Computed values

- Ti6N5 (space group P63/mcm): r2SCAN meta-GGA net spin moment 0.00 μB/atom
- YCrTeO6 (space group P-31c): r2SCAN meta-GGA net spin moment 0.00 μB/atom
- Al2HfO5 (space group P2/m): r2SCAN meta-GGA net spin moment 0.00 μB/atom
- Zr6TaIn3C6Bi2 (space group P2/m): r2SCAN+rVV10 net spin moment 0.00 μB/atom
- MgTi3V2Si2O16 (space group C2/m): r2SCAN meta-GGA net spin moment 0.00 μB/atom
- K2C2O4 (space group Pbam): r2SCAN+rVV10 net spin moment 0.00 μB/atom
- NbMn2Co4Sb4 (space group P4/mmm): r2SCAN meta-GGA net spin moment 1.04 μB/atom
- Ba2Sr2Sn3O10 (space group Cmce): r2SCAN+rVV10 net spin moment 0.00 μB/atom
- C53O (space group R3m): HSE06 hybrid DFT net spin moment 0.00 μB/atom
- KYGeO4 (space group Pnma): r2SCAN+rVV10 net spin moment 0.00 μB/atom
- TlYTeSe (space group R3m): r2SCAN meta-GGA net spin moment 0.00 μB/atom
- TlPr23As8O48 (space group P1): r2SCAN meta-GGA (remark: 4f moments left out) net spin moment 0.00 μB/atom
- K2CdGeO4 (space group Pc): HSE06 hybrid DFT net spin moment 0.00 μB/atom
- ScSiS3 (space group R-3): r2SCAN meta-GGA net spin moment 0.00 μB/atom
- Sr3YBiSe3 (space group I-43m): r2SCAN meta-GGA net spin moment 0.00 μB/atom
- Zr11O6 (space group P31m): r2SCAN meta-GGA net spin moment 0.00 μB/atom
- LiSrCu (space group C2/m): r2SCAN meta-GGA net spin moment 0.00 μB/atom
- Li2Ni31O32 (space group Cmmm): r2SCAN+U net spin moment 0.03 μB/atom
- Y2Hf2O7 (space group Ama2): HSE06 hybrid DFT net spin moment 0.00 μB/atom
- LuY9Co8Al6 (space group Pm): r2SCAN meta-GGA net spin moment 0.01 μB/atom
- Li2SrOsSi (space group P4/nmm): r2SCAN meta-GGA net spin moment 0.00 μB/atom
- Ti4AuAl11 (space group I4/mmm): r2SCAN meta-GGA net spin moment 0.00 μB/atom
- Sb8Te (space group C2/m): r2SCAN+rVV10 net spin moment 0.00 μB/atom
- NiTlBi2 (space group Pnma): r2SCAN meta-GGA net spin moment 0.00 μB/atom